Calculated properties

Crystal & Space group & System & Functional & Result \\
\hline
YLuCl$_6$ & C2, #5 & +1% uniaxial deformation along [100] & rev-vdW-DF2 & volume 28.7 Å³/atom \\
CoAg & P-6m2 & -3% biaxial strain in the (11-20) plane & DFT-LDA & density of states within about 0.2 eV of the Fermi level 1.333 states/eV per atom; mean Fermi velocity 2.620 10⁵ m/s; spin polarisation near the Fermi level -76.44 %; largest spin moment on one atom 1.645 μB \\